N_O close to the SiO2–Si3N4 interface, at a depth of 0.3 Å in amorphous SiO2 from interface 2, 2-fold coordinated by Si by r2SCAN (remark: one site in one model; one charge is only metastable; the same calculation in HSE06 missed its lab check) → Et − Ev (+1/0), a-Si3N4 -1.99 eV, Et − Ev (0/-1), a-Si3N4 -0.10 eV